Crystal & System & Functional & Remark & Result \\
\hline
RuCl(a) → Ru(a) + Cl(a) dissociation step on the Ru(0001) facet & - & RPBE//rev-vdW-DF2 & this method puts whole depositions too far uphill & energy of reaction with all species adsorbed separately 0.21 eV \\
clean molybdenum (110) surface & reaction MoO2(acac)2 → C10H13MoO6* + H* (by C-H scission; MoO2(acac)2 = bis(acetylacetonato)dioxomolybdenum), 1.54 nm² cell & RPBE//r2SCAN+rVV10 & not checked against measurements; other bonds change too & energy of the adsorbed products relative to the separated reactants, with surface annealing -3.37 eV \\
methyl-functionalized amorphous SiO$_2$ (model of SiOCH) with 2.8 Si-CH$_3$/nm² and 1.4 OH/nm² & reaction O-H* + SiPh(OMe)3 → O-SiPh(OMe)2* + MeOH (SiPh(OMe)3 = trimethoxy(phenyl)silane), 1.45 nm² cell & ωB97M-V//r2SCAN+rVV10 & not checked against measurements; one patch of a glass that a learned potential made; the slab may have a lower form & reaction energy from the separated reactants to the adsorbed products -1.09 eV; overall reaction energy, separated reactants to separated products -0.64 eV; ΔE, separated reactants → separated products, annealed surface -0.82 eV; product desorption energy 0.45 eV \\
the reaction cyclo[CH2CH2CH2CHCH]* → cyclo[CH2CH2CHCHCH]* + H* on Ir(211) & - & rev-vdW-DF2 & not checked against measurements & energy of reaction with all species adsorbed separately -0.68 eV \\